{"formula": "bare (0001) face of ruthenium", "case": "reaction Ru(tmm)(CO)3 → C7H5O3Ru* + H* (by C-H scission; Ru(tmm)(CO)3 = tricarbonyl(trimethylenemethane)ruthenium) at a full inhibitor layer of 1,2,4-triazole (bound by triazole → C2H3N3*; 3.8 per nm²), less one molecule per cell,, simulation cell cross-section 1.57 nm²", "xc": "rev-vdW-DF2//r2SCAN+rVV10", "remark": "not checked against measurements; the inhibitors move aside, over an unknown barrier", "reaction energy from the separated reactants to the adsorbed products [eV]": -1.49}
{"formula": "bare (110) face of molybdenum", "case": "reaction Ru(tmm)(CO)3 → Ru(tmm)(CO)2* + CO* (Ru(tmm)(CO)3 = tricarbonyl(trimethylenemethane)ruthenium) at a full inhibitor layer of bis(dimethylamino)dimethylsilane (bound by SiMe2(NMe2)2 → SiC6H17N2* + ½ H2; 2.0 per nm²), less one molecule per cell,, simulation cell cross-section 1.54 nm²", "xc": "r2SCAN+rVV10", "remark": "not checked against measurements; the inhibitors move aside, over an unknown barrier", "reaction energy from the separated reactants to the adsorbed products [eV]": -5.02}